{"compound": "MgZn2O3", "space_group": "P3m1", "system": "-3% axial strain along [1-100] at fixed cross-section", "method": "GGA-PBEsol", "electron band mass [m₀]": 0.22}
{"compound": "Rb2InGaSe4", "space_group": "I-42m", "method": "mBJ", "electron band mass [m₀]": 0.46}
{"compound": "Sc4GaAl3N8", "space_group": "Pm", "system": "uniaxially strained by +1% along [100]", "method": "GGA-PBEsol", "remark": "doubtful", "electron band mass [m₀]": 0.24}
{"compound": "Bi2Se3", "system": "isolated sheet", "method": "GGA-PBE", "electron band mass [m₀]": 0.11}
{"compound": "CdZnS2", "space_group": "P3m1", "system": "+3% (0001) biaxial strain", "method": "GGA-PBEsol", "electron band mass [m₀]": 0.12}
{"compound": "B2 TlBr", "expt.": "electron mass 0.5 m_e (cubic, polaron)", "method": "r²SCAN", "electron band mass [m₀]": 0.22}
{"compound": "Ca2AlAsO6", "space_group": "Fm-3m", "system": "at 6 GPa", "method": "r²SCAN", "electron band mass [m₀]": 0.37}
{"compound": "K2SeBr6", "space_group": "Fm-3m", "system": "-1% uniaxial strain along [111]", "method": "GGA-PBE", "remark": "doubtful", "electron band mass [m₀]": 0.38}
{"compound": "Sc5AlN6", "space_group": "Cm", "method": "r²SCAN", "electron band mass [m₀]": 0.46}
{"compound": "GaAl3N4", "space_group": "P3m1", "system": "+3% (0001) biaxial strain", "method": "mBJ", "electron band mass [m₀]": 0.31}
{"compound": "Al2PAs", "space_group": "Pmn21", "method": "PBE+D3(BJ)", "remark": "doubtful", "electron band mass [m₀]": 0.32}
{"compound": "Al3BN4", "space_group": "Pm", "method": "LAK", "electron band mass [m₀]": 0.39}
{"compound": "Na2SbNbO6", "space_group": "P4/mmm", "method": "GGA-PBE", "electron band mass [m₀]": 0.24}
{"compound": "CdI2-type MgCl2", "system": "+1% (0001) biaxial strain", "method": "GGA-PBEsol", "electron band mass [m₀]": 0.37}
{"compound": "AuCl", "system": "isolated sheet, under an in-plane biaxial strain of -1%", "method": "PBE+D3", "electron band mass [m₀]": 2.57}
{"compound": "AgAlMo2O8", "space_group": "P2", "method": "GGA-PBE", "remark": "doubtful", "electron band mass [m₀]": 3.52}
{"compound": "Mg4SnSiO8", "space_group": "F-43m", "method": "optB88-vdW", "electron band mass [m₀]": 0.32}
{"compound": "Sr2CaTi3O9", "space_group": "P4/mmm", "system": "at 1.5 GPa", "method": "AM05", "electron band mass [m₀]": 0.52}
{"compound": "CdAlGaS4", "space_group": "I-4", "system": "-2% (110) biaxial strain", "method": "mBJ", "electron band mass [m₀]": 0.32}
{"compound": "MgZn3O4", "space_group": "P3m1", "method": "GGA-PBE", "electron band mass [m₀]": 0.21}
{"compound": "Ga8Se5S3", "space_group": "P3m1", "method": "RPBE+D3", "electron band mass [m₀]": 0.16}
{"compound": "KScZr2O6", "space_group": "Pmm2", "method": "GGA-PBEsol", "electron band mass [m₀]": 0.71}
{"compound": "HfZrN2O", "space_group": "Cm", "system": "+1.5% (010) biaxial strain", "method": "LDA", "electron band mass [m₀]": 1.76}
{"compound": "CuGaSiO4", "space_group": "Cc", "system": "+3% (001) biaxial strain, out-of-plane dimension fixed", "method": "GGA-PBE", "electron band mass [m₀]": 1.26}
{"compound": "Na2SiO3", "space_group": "Cmc2_1", "system": "-1.2% (010) biaxial strain", "method": "GLLB-SC", "electron band mass [m₀]": 0.54}
{"compound": "CsRbLi4Br6", "space_group": "C2/m", "method": "GGA-PBE", "electron band mass [m₀]": 0.36}
{"compound": "MgS", "space_group": "P6_3mc", "system": "+2% (0001) biaxial strain", "method": "r²SCAN", "electron band mass [m₀]": 0.28}
{"compound": "In2AlGaTe6", "space_group": "P1", "method": "GGA-PBEsol", "electron band mass [m₀]": 0.15}
{"compound": "Ge2As2Te5", "space_group": "P-3m1", "system": "uniaxially strained by +2% along [11-20]", "method": "GLLB-SC", "electron band mass [m₀]": 0.08}
{"compound": "SbF3", "space_group": "Pnma", "method": "GGA-PBE", "electron band mass [m₀]": 3.25}
{"compound": "10H-SiC", "space_group": "P3m1", "system": "+3.6% uniaxial strain along [1-100], other dimensions held", "expt.": "unstrained SiC (α, wurtzite, P63mc): electron mass 0.6 m_e", "method": "GGA-PBE", "electron band mass [m₀]": 0.43}
{"compound": "ScInGa2O6", "space_group": "R3", "system": "uniaxially strained by -2.4% along [1-100]", "method": "GGA-PBEsol", "electron band mass [m₀]": 0.30}